When an unsupported 8-cation-layer Hf0.5Zr0.5O2 (100) slab cleaved from the tetragonal P42/nmc phase (indexed with a = 3.6 Å, b = 3.6 Å, c = 5.2 Å, alternating Hf/Zr layers, coverage of 5 H2O per 37 Å² surface cell on each side) is calculated with r2SCAN+rVV10 (remark: not checked against measurements; some molecules are loosely bound and turn easily; sensitive to the arrangement of H), the average bond length d_avg in cation layer 7 counted from the side where the vacuum level is higher is 2.162 angstrom and the average bond length d_avg in cation layer 8 counted from the side where the vacuum level is higher is 2.114 angstrom.